Computed values

* stannite Cu2ZnSiS4 (I-42m): rSCAN directionally averaged hole effective mass (harmonic mean) 0.562 mₑ